Computed values

r²SCAN predicts that an O vacancy with added F near the interface of amorphous Hf0.5Zr0.5O2 on amorphous SiO2 (0.3 Å into the amorphous Hf0.5Zr0.5O2 from interface 1) (remark: one site in one model; a metastable level in HSE06; the same calculation in HSE06 missed its lab check) has an E<sub>t</sub> − E<sub>v</sub> (+1/0), a-Hf<sub>0.5</sub>Zr<sub>0.5</sub>O<sub>2</sub> of 3.87 eV.